* bare W(110), dichlorobis(cyclopentadienyl)hafnium adsorbed on a full inhibitor layer of aniline (bound by aniline → C6H6N* + ½ H2; 2.0 per nm²), 1.48 nm² cell: r2SCAN+rVV10 d_min(Cl_molecule–W_surface) 2.63 Å, elevation of the precursor's Hf above the highest non-hydrogen atom of the undisturbed layer 2.5 Å, Bader charge of the adsorbate -0.21 e